{"formula": "MnS2O6F2", "sg": "P-3", "case": "ultrathin sheet, 2 layers", "xc": "rVV10", "remark": "doubtful", "reciprocal of the direction-averaged inverse hole effective mass [m₀]": 4.807}
{"formula": "BaCaZnNSb", "sg": "P2_1/m", "xc": "optB88-vdW", "reciprocal of the direction-averaged inverse hole effective mass [m₀]": 0.204}